{"compound": "O4Sc2Zn", "space_group": "Pnma", "method": "r2SCAN meta-GGA", "density [g/cm³]": 4.36, "energy above competing phases [meV/atom]": 89, "cohesive energy [eV/atom]": 6.12}